First-principles data

| Compound | Space group | System | Method | Remark | Result |
|---|---|---|---|---|---|
| surface step SiCl3OC(CH3)(CHC(CH3)(O))* → SiCl2OC(CH3)(CHC(CH3)(O))* + Cl* on the Ni/Si-terminated NiSi(111) surface | - | - | RPBE//rev-vdW-DF2 | the saddle is mainly another motion than the bond's breaking | ETS − E(gas-phase reactant) 0.72 eV |
| CuPd | Pm-3m | slip on (110) with slip vector [001] | PBEsol on r2SCAN geometries | not checked against measurements; the true top may lie between two points | unstable stacking-fault energy, also relaxed sideways 470 mJ/m² |
| amorphous indium gallium zinc oxide with an atomic ratio of In:Ga:Zn = 1:2:1 | - | Ga atom (neighbours O at 1.81, 1.81 and 1.85 Å; H at 1.71 Å; nearest metal Ga at 3.09 Å; 1.71 Å from the defect) at interstitial H (charge 0; as H on metal; nearest metals Ga at 1.7 Å, Ga at 2.7 Å, In at 2.9 Å, Ga at 3.0 Å and Ga at 3.1 Å) | LAK on r2SCAN geometries | a learned potential made the glass; the isotropic part lacks core polarization; this form is never the stable one in HSE06 | ⁶⁹Ga isotropic HFC constant -299 MHz; principal hyperfine parameter Aii(⁶⁹Ga), smallest by absolute value -221 MHz; intermediate-magnitude principal component of the gallium-69 hyperfine interaction -335 MHz; largest-magnitude principal value of the ⁶⁹Ga hyperfine tensor -341 MHz |
| Si2Ti | Fddd | C54 cell with b < a < c, [010] tension with full relaxation of lateral and shear stresses | RPBE | - | σ_true at 1% tensile strain 2.78 GPa; σ_true at 2.5% tensile strain 6.58 GPa; σ_true at 5% tensile strain 12.0 GPa; σ_true at 7.5% tensile strain 16.3 GPa; σ_true at 10% tensile strain 19.9 GPa; σ_true at 12.5% tensile strain 22.6 GPa |
| the product complex of the gas-phase ligand exchange MoO2Br2 + Al(C2H5)3 → MoO2(C2H5)Br + Al(C2H5)2Br | - | singlet | ωB97X-D3(BJ) | - | entropy relative to the separated reactants at 298 K and 1 bar -198.7 J/(mol K); O–Al distance for the extra bond between the two reactants 1.88 Å; Mayer bond order (MBO) of the additional O–Al bond linking the reactants 0.59; q_Hirshfeld (first reactant fragment) -0.04 e |
| hydroxylated (-111) surface of monoclinic ZrO2 with 4.5 bridging OH groups per nm² | - | C atom (in C7H12HfNO; bonded to H, 2 C and Hf; one of 5 alike) of the adsorbed product of the step O-Hf(C5H5)(NMe2)2* + H2O → O-Hf(C5H5)(NMe2)(OH)* + HNMe2 (earlier: HfCp(NMe2)3 binds at O-H and loses NMe2 as HNMe2), adsorption density 0.75 nm⁻² | r2SCAN ΔSCF on r2SCAN+rVV10 geometries | not checked against measurements; the product may have lower forms | C 1s core-level shift with respect to C bound to H, 2 C and Hf in gas-phase CpHf(NMe2)3 -0.37 eV; initial-state part of the C 1s shift (relative to C bonded to H, 2 C and Hf in gaseous HfCp(NMe2)3) 0.43 eV; final-state (screening) part of the C 1s shift (relative to C bonded to H, 2 C and Hf in gaseous HfCp(NMe2)3) -0.80 eV |
| the reaction cyclo[CH(O)CH2CH2CHCHCH]* → chd* + O* on Mo(110) | - | chd: 1,3-cyclohexadiene | RPBE//rev-vdW-DF2 | not checked against measurements | reaction energy E_rxn, non-interacting separate adsorbates -1.32 eV |
| adsorbate-free Ru(0001) | - | O atom (in O2Ru; bonded to Ru) of reacted RuO4 (split into O2Ru (on Ru) and 2 × O (on Ru)), adsorption density 0.99 nm⁻² | r2SCAN ΔSCF on r2SCAN+rVV10 geometries | not checked against measurements; other products may be lower | O 1s core-electron binding energy shift (ΔCEBE) relative to O bound to Ru in an isolated RuO4 molecule once the adsorbate-free substrate's work function is added -5.00 eV; O 1s initial-state shift vs. Ru-bound O in RuO4(g), adsorbate-free surface work function added -1.44 eV; screening term in ΔEB(O 1s) relative to Ru-bound O in RuO4(g), with the adsorbate-free work function φ added to the Fermi-referenced EB -3.56 eV |
| W in place of one Mo atom 1.1 Å below the Si-terminated tetragonal MoSi2(112) surface | - | - | RPBE on rescaled rev-vdW-DF2 geometries | the same calculation in rev-vdW-DF2 missed its lab check on pure metals | substitution energy of W for Mo relative to bulk W and bulk Mo 0.49 eV; segregation energy relative to the equivalent site 5.0 Å below the surface (negative if this site is favored) 0.02 eV |
| RuAl | Pm-3m | free-standing 0.78 nm thick (111) film, 9 atomic layers, both faces Al-terminated, with 6.5 H atoms/nm² adsorbed in an ordered layer on the top face | r2SCAN meta-GGA | not checked against measurements | adsorption energy per H atom relative to ½ H2 (negative = bound, no ZPE) -0.93 eV |
| H_i near the interface of nitrided SiO2 with polar-face 4H-SiC | - | SiO2/Si-face 4H-SiC(0001) after nitridation, within the amorphous SiO2 layer 1.1 Å from interface 1, q = +2: bound to 1 C, q = -1: bound to 1 Si | HSE06 hybrid DFT | one site in one model; one charge is only metastable; includes a wider rearrangement of the stack; this method missed its lab check | position of the +2/+1 charge transition level relative to the valence-band maximum of 4H-SiC -0.26 eV; depth of the +2/+1 charge transition level below the conduction band edge of 4H-SiC 3.39 eV; (+2/+1) charge transition level above the VBM of amorphous SiO2 2.29 eV; conduction band minimum of amorphous SiO2 minus the (+2/+1) charge transition level 5.18 eV |
| amorphous indium gallium zinc oxide with an atomic ratio of In:Ga:Zn = 5:1:6 | - | Zn atom (bonded to 4 O; 3.29 Å from the defect) at interstitial H (charge +1; as a hydroxyl; nearest metals Zn at 2.5 Å, Zn at 2.6 Å, In at 2.7 Å, In at 3.0 Å and Zn at 3.3 Å) | r2SCAN meta-GGA | such values missed their lab check; a learned potential made the glass; the sign means little, as η is near 1 | C_Q(⁶⁷Zn) -26.4 MHz; asymmetry parameter of the nuclear quadrupole interaction 0.91 |
| clean tungsten (110) surface | - | reaction Ru(dmpd)2 → Ru(dmpd)* + dmpd* (Ru(dmpd)2 = bis(2,4-dimethylpentadienyl)ruthenium), 1.13 nm² of surface per supercell | r2SCAN+rVV10 | not checked against measurements | energy of the adsorbed products relative to the separated reactants -5.63 eV |
| methyl-functionalized amorphous SiO2 (model of SiOCH) with 2.8 Si-CH3/nm² and 1.4 OH/nm² | - | reaction OH* + Si(OH)(OtBu)3 → C12H27O4Si* + H2O (Si(OH)(OtBu)3 = tris(tert-butoxy)(hydroxy)silane), lateral cell area 1.45 nm², under 10 Pa of gas | transition-state theory on r2SCAN+rVV10 | this method missed its lab check on sticking probabilities; one patch of a glass that a learned potential made; the slab may have a lower form; with estimated vibrations | log10 of the site-normalised net rate (s⁻¹) at 150 °C, parallel reactions not considered -8.7; log10 of the site-normalised net rate (s⁻¹) at 250 °C, parallel reactions not considered -7.9; log10 of the site-normalised net rate (s⁻¹) at 350 °C, parallel reactions not considered -7.3; log10 of the site-normalised net rate (s⁻¹) at 450 °C, parallel reactions not considered -6.8 |
| Mg-doped antipolar orthorhombic Pbca ZrO2 with 3.12% Mg on the cation sites and 1.56% charge-compensating O vacancies on the O sites | - | coherent with the (111) plane of the polar phase at -3% biaxial strain, in its own most stable orientation, one SQS supercell (Zr31MgO63) | r2SCAN meta-GGA | not checked against measurements | shortest pseudocubic lattice parameter 5.002 Å; pseudocubic lattice parameter bpc, with apc ≤ bpc ≤ cpc 5.061 Å; longest pseudocubic axis 5.208 Å |
| gaseous ZrCl3(OSiH3) | - | name: trichloro(siloxo)zirconium | binary-encounter-Bethe (BEB) theory on Hartree-Fock orbitals with an ωB97M-V threshold | not checked against measurements; Hartree-Fock's electronic state may differ from DFT's | kiz (Maxwellian, Te = 2 eV) 1.9e-16 m³/s; kiz (Maxwellian, Te = 3 eV) 2.3e-15 m³/s; kiz (Maxwellian, Te = 5 eV) 1.9e-14 m³/s; kiz (Maxwellian, Te = 10 eV) 1.1e-13 m³/s |
| gas-phase dissociative electron attachment e⁻ + ZrMeF3 → ZrF3 + CH3⁻ | - | - | PBE0-D3(BJ)//ωB97X-D3(BJ) | not checked against measurements | Eth (thermochemical, 0 K) 3.16 eV |
| HfO2 | Pca21 | Ru on Hf's site | DD-RSH-CAM | less sure for a partly filled d or f shell | transition level ε(+1/0) measured from the VBM 2.44 eV; transition level ε(+1/0) measured down from the CBM 4.66 eV; transition level ε(0/-1) measured from the VBM 3.25 eV; transition level ε(0/-1) measured down from the CBM 3.85 eV; transition level ε(-1/-2) measured from the VBM 4.67 eV; transition level ε(-1/-2) measured down from the CBM 2.43 eV |
| antipolar HfO2 (orthorhombic, Pbca, No. 61) with cation-site occupancies of 12.5% La and 6.25% Ge and a compensating O-site vacancy fraction of 3.12% | - | relaxed lattice parameters and positions (zero stress), one Hf26La4Ge2O62 SQS, no configurational averaging | HSE06 on r2SCAN+rVV10 geometries | not checked against measurements; the polar phase is strongly distorted | highest occupied energy level vs. that of the polar Pca2_1 polymorph, aligned on the anions -0.08 eV; conduction-band-minimum shift from the polar Pca21 phase's value, anion-aligned -0.09 eV |
| diamond cubic Si | Fd-3m | Zn on Si's site next to a vacancy of Si, charge -1, spin 1/2, about Cs symmetry, nucleus: Si with 3 Si at 2.36 to 2.40 Å and 1 Zn at 2.72 Å, 4.13 Å from the atom with the most spin, mean of 2 alike | PBEsol on HSE06 geometries | - | ∫(ρ↑ − ρ↓) dV over the atom's Voronoi cell 0.036 electrons |
| one F atom replacing one O atom in amorphous In-Zn oxide (In:Zn atomic ratio 2:1) | - | O site with Zn–O = 1.98 Å and In–O = 2.12, 2.12, 2.59 Å before defect formation, EF = E_CBM, chemical potentials from ½F2 and ½O2 | r2SCAN meta-GGA | a learned potential made the glass; not checked against measurements; one site in one model | E_f (q = +1) -1.77 eV |
| amorphous In-Ga-Zn oxide (In:Ga:Zn = 2:1:1) | - | O atom (bonded to 1 In and 2 Ga; 2.89 Å from the defect) at an O vacancy (charge +2; the missing O was bonded to 3 In and 1 Zn; nearest metals In at 2.2 Å, In at 2.2 Å, In at 2.4 Å, Zn at 2.9 Å and In at 3.6 Å) | r2SCAN meta-GGA | not checked against measurements; a learned potential made the glass; includes a lasting rearrangement of the glass; without the cell's charged background, about 0.2 eV higher per unit of positive charge; with the core hole its sign may differ | O 1s XPS binding energy shift (initial-state approximation) referenced to the mean of all O sites in the defect-free film 0.43 eV; initial-state O 1s core-level binding energy shift relative to the same atom in the defect-free structure 0.54 eV |
| α-Al2O3 | R-3c | C on the O site, charge 0, spin 1, about C2 symmetry, nucleus: O with 4 Al at 1.85 to 2.06 Å, 2.6 Å from the atom with the most spin, mean of 2 alike | HSE06 hybrid DFT | - | ¹⁷O isotropic hyperfine coupling constant -15.2 MHz; uniaxial hyperfine constant b of the oxygen-17 nucleus (A∥ = a + 2b) -4.75 MHz; eQV_zz/h at the ¹⁷O nucleus 2.39 MHz; nuclear quadrupole coupling asymmetry η 0.36; ∫(ρ↑ − ρ↓) dV over the atom's Voronoi cell 0.056 electrons; spin-up minus spin-down s occupation in the atom's PAW sphere 0.004 electrons |
| 1H-MoS2 monolayer, free-standing, with two side-by-side S vacancies in the upper S plane and one Zn atom | - | - | rev-vdW-DF2 on r2SCAN+rVV10 geometries | not checked against measurements; assumes that the spin changes freely | activation energy for passing through the sheet from above, starting from the landing site 3.52 eV; penetration barrier from below, relative to the landing site 3.15 eV |
| an O vacancy in amorphous InGaZnO4 (cooled at 3 K/ps) | - | mean over samples | HSE06 hybrid DFT | a learned potential made the glass; not checked against measurements | migration energy for long-range transport measured from the global-minimum site, charge state +2 1.62 eV |
| the gas-phase ion-pair formation e⁻ + HfCp2Br → HfCpBr⁺ + Cp⁻ + e⁻ | - | - | PBE0-D3(BJ)//ωB97X-D3(BJ) | not checked against measurements | Eth (thermochemical, 0 K) 9.23 eV |
| bcc Ta | - | Au on a lattice site | r2SCAN meta-GGA | the same calculation in PBEsol missed its lab check | elastic dipole P, with Pij = P δij (positive for expansion of the host) -2.4 eV |
| CH3CHCH2* → CH2CHCH2* + H* on Rh(111) precovered with 4.0 CH3C/nm² | - | slab area 1.01 × 10⁻¹⁴ cm² per cell | optB88-vdW//rev-vdW-DF2 | the same calculation in rev-vdW-DF2 missed its lab check on clean surfaces' barriers; any barrier to entering the layer is left out | ETS − E(gas-phase reactant) -0.61 eV |
| reaction Cu(dmap)* + H* → Cu* + Hdmap* on Cu(111) | - | Hdmap: 1-dimethylamino-2-propanol, dmap: 1-dimethylamino-2-propoxide | rev-vdW-DF2 | this method missed its lab check; the saddle is only one stage's, and another may be higher; DFT didn't follow the whole path | Ea relative to separately adsorbed reactants 0.85 eV |
| the gas-phase dissociation La(iPrCp)2⁻ → La(iPrCp)⁻ + iPrCp | - | - | ωB97M-V//ωB97X-D3(BJ) | not checked against measurements; a ground state's spin is unsure; spin-contaminated | ΔE of dissociation at 0 K 4.11 eV |
| gaseous W(PF3) | - | name: (trifluorophosphine)tungsten | ωB97M-V//ωB97X-D3(BJ) | the triplet is spin-contaminated, so the true gap may differ much; a ground state's spin is unsure | triplet–quintet electronic energy gap, E(triplet) − E(quintet) 0.13 eV |
| TiN(100) slab, initially bare, with O surface coverage of 1.4 atoms per square nanometre | - | reaction O(g) → O(surface), periodic surface cell, 0.71 nm² in area | rev-vdW-DF2//r2SCAN+rVV10 | not checked against measurements; a rebuilt layer, which a real surface needn't reach | coverage-averaged reaction energy, 0 → this coverage -6.10 eV |